compound & symmetry & case & theory & remark & result & experiment \\
\hline
Sb$_2$Ge$_3$O$_9$ & P6$_3$/m & sheet, 1L & r²SCAN+D3(BJ) & - & conduction band minimum below the vacuum level 1.95 eV & - \\
Ge3Sn2SiN8 & Pm & - & PBEsol & - & mixing enthalpy with respect to P$\bar{6}$ Ge$_3$Si$_3$N$_8$ and P$\bar{6}$ Ge$_3$Sn$_3$N$_8$ 48.33 meV per atom & - \\
MgCdZn2S4 & P3m1 & neutral S vacancy (next to 1 Cd and 3 Zn), 32-atom cell, from the pure elements & PET-OMat-S+D3(BJ) (machine-learned potential) & - & defect formation energy 3.44 eV & - \\
TaSiAs & P4/nmm & Ge substituting for Si, under +1% of biaxial strain in the (001) plane, 1 in 8 & PBE & - & DOS within ~0.4 eV of E$_F$ 0.246 states/eV per atom & - \\
Te$_7$Se$_5$ & P1 & - & rev-vdW-DF2 & doubtful: it includes the strain energy of another functional's geometry & ΔH$_{mix}$ from the P3121 end members Te and Se 1.752 meV per atom & - \\
6H-zinc(II) sulfide & - & (10$\bar{1}$0)-oriented surface, d$_{slab}$ = 4.4 Å & PBE0@PBE & - & conduction band minimum below the vacuum level 3.59 eV & ZnS (zincblende, F-43m): electron affinity 3.9 eV \\
VNbTaHfC$_4$ & R3m & - & SevenNet-0 (machine-learned potential) & - & atomic volume 11.1 Å^3/atom & - \\
Cs2Te & Pnma & (001) surface, 5.7 Å film & PBEsol & - & IP 2.41 eV & Cs2Te (Pnma): ionisation energy 3.5 eV (photoemission threshold, Eg + Ea) \\
BiAgAsI & R3m & (11$\bar{2}$0)-oriented surface, d$_{slab}$ = 6.2 Å & PBE+D3(BJ) & doubtful: it includes the strain energy of another functional's geometry & surface energy per unit area 0.50 J/m^2 & - \\
VScB$_4$ & Pmmm & neutral boron vacancy defect (site 1 of 2), relative to the pure elements, supercell of 24 atoms & PET-MAD-S 1.6 (machine-learned potential) & - & defect formation energy 2.85 eV & - \\
rutile VO2 & P42/mnm & (100) surface, 4.5 Å film & PBEsol & - & electron work function 5.45 eV & VO2 (P21/c): work function 4.81 eV \\
InGa5As6 & P3m1 & Ge substituting for Ga (site 2 of 5), 1 in 20 & PBEsol & doubtful & net spin magnetisation per cell 0.333 μ_B; highest spin moment of any atom 0.039 μ_B & - \\
Zr$_2$HfCN$_2$ & Immm & (0 1 0)-oriented surface, d$_{slab}$ = 6.9 Å & WC & doubtful: it includes the strain energy of another functional's geometry & surface energy per unit area 1.80 J/m^2 & - \\
cubic titanium dihydride & - & nitrogen incorporated on the hydrogen sublattice, 1 of 16 replaced & r2SCAN & - & energy of substitution -1.18 eV & - \\
NbTaHfC$_3$ & P3m1 & zirconium incorporated on the niobium sublattice, 1 of 4 replaced & PBE & - & energy of substitution -0.71 eV & - \\
boron nitride (BN) & P$\bar{6}$m2 & sheet, 1L & PBE0@PBE & - & IP 7.00 eV & - \\